First-principles data

calcite CaCO3 (R-3c), (10-11) surface, ending in half a plane of CaO2 over CO, from the bulk band edges / hybrid DFT (HSE06) / EA 0.20 eV